crystal; case; functional; remark; result
V_O–2H complex near the a-SiO2/a-InGaZnO4 interface in model 2; 5.7 Å into the a-SiO2 from interface 1; HISS; "one site in one model; the passivant doesn't stay bonded at the defect; includes a wider rearrangement of the stack; its depth differs with its charge; the same calculation in HSE06 missed its lab check"; (+4/0) charge transition level above the VBM of amorphous InGaZnO4 2.09 eV
near-interfacial V_O defect with one F atom added, a-HfO2 on a-InGaZnO4; 1.0 Å into the a-InGaZnO4 from interface 1; HISS; "one site in one model; a metastable level in HSE06; the glass itself may hold the carrier; includes a wider rearrangement of the stack; the same calculation in HSE06 missed its lab check"; (0/-1) charge transition level above the VBM of amorphous InGaZnO4 3.33 eV